We ran PBEsol+U on monoclinic Sc₂CrF₈ in C2/m (remark: doubtful) and found that its electron effective mass is 2.21 m_e.

We ran r²SCAN on neutral Sn_{In} in cubic InNiSn in F-43m (periodic cell with 24 atoms) and found that its mean outward shift of the defect site's first shell of neighbours is -0.032 Å and its largest shift of a host atom is 0.032 Å.

We ran PBEsol on neutral v_{Ir} in monoclinic Ir₄Co in C2/m (periodic cell with 30 atoms) (remark: doubtful: it relaxed to a cell whose proportions differ from the given one's by over 8%) and found that its density of states within about 0.4 eV of the Fermi level is 1.179 states/eV per atom, its spin polarisation near the Fermi level is -1.48 %, its net spin moment of the cell is 5.222 μB and its largest spin moment on one atom is 1.076 μB.

We ran DD-RSH-CAM on Sn4MgZnO6 in Pm and found that its calculated band gap is 2.18 eV.

We ran DD-RSH-CAM on trigonal Ba₂Zn₂O₂SeTe in P3m1 and found that its calculated widest gap near the Fermi level is 2.595 eV and its calculated gap between filled and empty levels is 2.595 eV.

We ran v2-sregTM on a (100) film of TiPt₅ (t ≈ 10 Å, outermost Pt atoms replaced with Ir) and found that its density of states within about 0.2 eV of the Fermi level is 1.148 states/eV per atom.

When a neutral Au vacancy in FeRh4AuGa2 in P4/mmm (32-atom cell) is calculated with WC, the density of states within about 0.4 eV of the Fermi level is 0.791 states/eV per atom, the spin polarisation near the Fermi level is 4.90 %, the net spin moment of the cell is 16.68 μB and the largest spin moment on one atom is 3.168 μB.

We ran MACE-MPA-0 (machine-learned potential) on monoclinic NaLi₃Mn₂Br₄Cl₄ in Pm and found that its shear modulus (Hill average) is 9.83 GPa, its Young's modulus (Hill average) is 25.24 GPa, its highest zone-centre vibration of the computed cell is 320.2 cm⁻¹, its energy of mixing from Li2MnBr2Cl2 and Na2MnBr2Cl2 in the Pmm2 structure is 0.251 meV/atom, its Poisson's ratio (Hill average) is 0.284 and its longitudinal speed of sound in a polycrystal is 3.273 km/s.